Computed values

When Co3Fe in Pm-3m is calculated with BLYP, the volume is 11.6 Å³ per atom.
We ran PBEsol on Sn2GePb in P-4m2 and found that its lowest optical phonon at the zone centre (negative if imaginary) is 30.44 cm⁻¹.